Calculated properties

HSE06 ΔSCF on r2SCAN+rVV10 geometries gives a surface Hf atom (bonded to 3 O and 4 F, and to I of the adsorbate; 1.9 Å below the adsorbate-free surface's top heavy atom) beside reacted HfI4 (split into HfI3 (on F) and I (on Hf)) on fluorinated (-111) surface of monoclinic HfO2 with 18.3 F atoms per nm² (θ = 0.76 nm⁻²) (remark: its lab check passed, but had no case like this; the surface is metastable, as it has a lower form; other products may be lower; less sure, as electrons probably drifted into a level that the hole pulls down; less sure for a transition metal in a compound) a Hf 4f7/2 chemical shift referenced to the substrate's own Hf 4f7/2 line of 0.49 eV.
HSE06 ΔSCF on r2SCAN+rVV10 geometries predicts that a Hf atom (in C2H8GaHfO3; bonded to 3 O, and to 2 O of the surface) of the adsorbed product of the step Hf-O-H* + GaMe3 → Hf-O-GaMe2* + CH4 (earlier: HfCl4 binds at O-H and loses Cl as HCl, then H2O replaces the grafted group's Cl with OH, releasing HCl (three times)) on low-cristobalite SiO2 (101) facet terminated by single silanols at 4.9/nm² (θ = 0.61 nm⁻²) (remark: not checked against measurements; the product may have lower forms; less sure for a transition metal in a compound) has a hafnium 4f7/2 core-electron binding energy shift (ΔCEBE) from Hf bonded to 4 Cl in gaseous HfCl4 of -1.62 eV.